With PET-MAD-S 1.6 (machine-learned potential), we obtain for the (0 1 0) facet of Ta3W2Mo2 (P-1, No. 2) (slab thickness = 11.9 Å) (remark: doubtful: a label or description may not fit the structure that was computed) a specific surface energy of 3.42 J m⁻².
With WC, we obtain for the (11-20) facet of Ba2H3I (P-3m1, No. 164) (slab thickness = 4.4 Å) a VBM depth below vacuum of 4.47 eV.
Calculations on La4P3F (Cmmm, No. 65) with r²SCAN+SOC yield a density of states within about 0.4 eV of the Fermi energy of 0.404 states/eV per atom.
With r²SCAN, we obtain for SnSi2Ge3 (P21) a density of states within about 0.4 eV of the Fermi energy of 0.073 states/eV per atom.
With vdW-DF3-opt1, we obtain for V_{Ge} (q = 0) (site 3 of 4) in ordered Sn0.5Si2.5Ge2C (P3m1, No. 156) (relative to the pure elements, supercell of 36 atoms) (remark: doubtful: it includes the strain energy of another functional's geometry) a ΔEf of 1.71 eV.
Calculations on trirutile nickel tantalate with HSEsol yield a net magnetic moment μ of 0.22 μ_B/atom.
With r²SCAN, we obtain for the (1 1 0) facet of RbKAuAs (Ama2, No. 40) (slab thickness = 12.1 Å) a VBM depth below vacuum of 2.33 eV.
With HSE, we obtain for Rh4PtGa5 (P4/mmm) a density of states within about 0.2 eV of the Fermi energy of 0.246 states/eV per atom.
With SOGGA, we obtain for S_{F} in a sheet of AcFBrI (sublattice concentration 1/9) an EA of 5.70 eV.
Calculations on ordered BaSe0.6S0.2Te0.2 (Cm, No. 8) with PET-OMAD-S (machine-learned potential) yield a heat of formation of -1.97 eV per atom.
Calculations on the (1 0 0) facet of MgCd2S2Se (Imm2, No. 44) (slab thickness = 8.3 Å) with LDA yield an EA of 4.45 eV.
With r²SCAN, we obtain for Sr4PBr5 (C2/m, No. 12) a heat of formation of -2.28 eV per atom.
With LDA, we obtain for Al_{In} (site 1 of 5) in In5GaP4Sb2 (Pm, No. 6) (sublattice concentration 1/10) (remark: doubtful: it includes the strain energy of another functional's geometry) a substitutional energy of -0.58 eV.
Calculations on Au_{Rh} (q = 0) in AuRhO2 (P6_3/mmc, No. 194) (simulation box of 32 atoms) with r²SCAN (remark: doubtful: the moment doesn't fit the electron count, so bands are partly filled on this k-mesh) yield a net spin magnetic moment per cell of 1.754 Bohr magnetons and a maximum atom-resolved spin moment of 0.734 Bohr magnetons.
Calculations on Ca2AgGaN (P2_1/m, No. 11) with GGA-PBEsol yield a heat of formation of -0.60 eV per atom.
With HSE12, we obtain for BaCo2B2 (I4/mmm, No. 139) a density of states within about 0.2 eV of the Fermi energy of 0.183 states/eV per atom.